DFT-PBEsol run on Cs2AgYCl6 [Fm-3m], window: 100 400 finished: strongest Raman line between 100 and 400 cm⁻¹ = 295 cm⁻¹, scattering efficiency of the strongest Raman line between 100 and 400 cm⁻¹ = 109.3 10⁻⁹ per cm and steradian, scattering efficiency of all the Raman lines between 100 and 400 cm⁻¹, longitudinal ones aside = 177.8 10⁻⁹ per cm and steradian, share of the strongest Raman line between 100 and 400 cm⁻¹ in the area of all above 50 cm⁻¹, longitudinal ones aside = 61 %, highest vibration at Γ, without the longitudinal shift = 295 cm⁻¹